Calculated properties

r2SCAN gives the (001) surface of NbRhGe [Pnma] (ending in Rh over Ge) a change in distance of the outermost Rh atoms from the slab midplane on relaxation of -0.20 Å.

r2SCAN+rVV10 predicts that the (112) surface plane of SrBiSe2F [P4/nmm] (terminated by Se (out of SrSe) over Bi, a half layer of F, Se, Sr (out of SrSe) and SrSe) has a change in distance of the outermost Se atoms from the slab midplane on relaxation of -0.17 Å.